Computed values

Q: What does r2SCAN with semicore states give for a Ga atom (bonded to 4 O at 1.80 to 1.92 Å) in non-crystalline InGaZnO$_4$ formed by cooling at 270 kelvin per picosecond (defect-free, quenched sample 3) (remark: such values missed their lab check; a learned potential made the glass)?
A: The ⁷¹Ga quadrupole coupling constant (C_Q) is 21.1 MHz.